Calculated properties

Q: What does PBEsol give for orthorhombic Nd2NiO4 (Fmmm, orthorhombic) (at p = 5 GPa)?
A: The lattice constant a is 5.222 Å, the lattice constant b is 5.274 Å, the lattice constant c is 12.09 Å, the density is 8.204 g/cm³, the mean distance to the nearest neighbour is 2.048 Å and the shortest distance from Nd to its first shell of neighbours is 2.250 Å.